| Compound | Symmetry | Case | Functional | Remark | ²⁹Si isotropic hyperfine coupling constant [MHz] | Silicon-29 dipolar hyperfine coupling constant (A∥ − A_iso)/2 [MHz] |
|---|---|---|---|---|---|---|
| zinc-blende Si0.5Ge0.5 | - | Si-site Pd, an ordered alloy, charge +1, spin 1/2, about C3v symmetry, nucleus: Si with 4 Ge at 2.40 Å, 5.99 Å from the atom with the most spin, mean of 3 alike | r2SCAN on HSE06 geometries | sensitive to the k-mesh; the isotropic part lacks core polarization | -9.88 | -1.91 |
| diamond cubic Si | - | Bi at a substitutional site neighboring Se at a substitutional site, charge 0, spin 1/2, about C3v symmetry, nucleus: Si with 3 Si at 2.33 to 2.34 Å and 1 Se at 2.44 Å, with the most spin, mean of 3 alike | hybrid DFT (HSE06) | probably depends on the cell's size; the isotropic part lacks core polarization | -21.2 | -11.6 |
| β-SiC | - | Si-site P neighboring a vacant Si site, 3C polytype, charge 0, spin 3/2, about Cs symmetry, nucleus: Si with 4 C at 1.84 to 1.90 Å, 1.84 Å from the atom with the most spin, mean of 2 alike | hybrid DFT (HSE06) | the isotropic part lacks core polarization | 10.0 | 0.18 |
| Si2N2O | Cmc21 | Mn on Si's site, charge -2, spin 5/2, about C1 symmetry, nucleus: Si with 1 O at 1.56 Å and 3 N at 1.75 Å, 3.13 Å from the atom with the most spin | DD-PBE0 on HSE06 geometries | the isotropic part lacks core polarization | -4.62 | -0.52 |
| sapphire (Al2O3) | - | Al-site Si neighboring Al-site Zn, charge +1, spin 1/2, about C1 symmetry, nucleus: Si with 6 O at 1.73 to 1.88 Å, part of the defect, 3.23 Å from the atom with the most spin | PBEsol on HSE06 geometries | the isotropic part lacks core polarization | 0.91 | -0.16 |
| zircon (ZrSiO4) | - | vacant O site neighboring interstitial H, charge 0, spin 1/2, about Cs symmetry, nucleus: Si with 1 H at 1.47 Å and 3 O at 1.61 to 1.62 Å, 3.2 Å from the atom with the most spin | r2SCAN on HSE06 geometries | this charge is never the stable one; the isotropic part lacks core polarization | -240 | -6.64 |
| cubic Y2O3 | Ia-3 | Ca on Y's site next to Si on Y's site, charge -1, spin 1/2, on the Y site with 6 O at a mean 2.28 Å and the Y site with 6 O at a mean 2.28 Å, about C1 symmetry, nucleus: Si with 4 O at 1.66 to 1.70 Å, part of the defect, 3.75 Å from the atom with the most spin | DD-PBE0 on HSE06 geometries | this charge is never the stable one; the isotropic part lacks core polarization | -19.7 | -0.73 |
| monoclinic HfO2 | P21/c, No. 14 | O-site F neighboring Hf-site Si, charge 0, spin 1/2, on the O site with 3 Hf at a mean 2.08 Å, about C1 symmetry, nucleus: Si with 3 O at 1.68 to 1.72 Å, part of the defect and with the most spin | PBEsol on HSE06 geometries | the isotropic part lacks core polarization | -1769 | -50.2 |
| C | Fd-3m, No. 227 | Si at a substitutional site neighboring interstitial C, charge +1, spin 1/2, about Cs symmetry, nucleus: Si with 4 C at 1.74 to 1.78 Å, part of the defect, 2.33 Å from the atom with the most spin | DD-PBE0 on HSE06 geometries | the isotropic part lacks core polarization | -1.88 | -1.24 |
| beta-Si3N4 | P63/m | Pd on Si's site, charge -2, spin 1, about Cs symmetry, nucleus: Si with 4 N at 1.66 to 1.75 Å, 3.19 Å from the atom with the most spin, mean of 2 alike | r2SCAN on HSE06 geometries | the isotropic part lacks core polarization | 4.60 | -0.73 |
| alpha-quartz SiO2 | - | Si-site B neighboring interstitial Li, charge +1, spin 1/2, about C1 symmetry, nucleus: Si with 4 O at 1.60 to 1.63 Å, 3.45 Å from the atom with the most spin | PBEsol on HSE06 geometries | the isotropic part lacks core polarization | 2.75 | -0.47 |
| hafnon (HfSiO4) | - | Hf-site Ti, charge -2, spin 1, about Cs symmetry, nucleus: Si with 4 O at 1.60 to 1.63 Å, 3.53 Å from the atom with the most spin | DD-PBE0 on HSE06 geometries | the isotropic part lacks core polarization | -3.46 | 0.36 |